TaMo$_{2}$C$_{2}$ (P4/mbm, no. 127) was studied in TM, where its formation energy equals 0.11 eV/atom. Within optB88-vdW, Mg$_{2}$CdZnTe$_{4}$(11-20) surface (R3m, no. 160) (9.0 Å slab) is found to have an electron affinity of 3.55 eV. Mg3Ru2Ga3 (P-62m) was studied in PBEsol, where its density of states within about 0.4 eV of the Fermi level equals 0.480 states/eV per atom. Co$_{2}$PdNi(100) surface (I-4m2, no. 119) (3.6 Å slab) was studied in PET-OMat-S (machine-learned potential), where its surface energy equals 1.94 J/m2.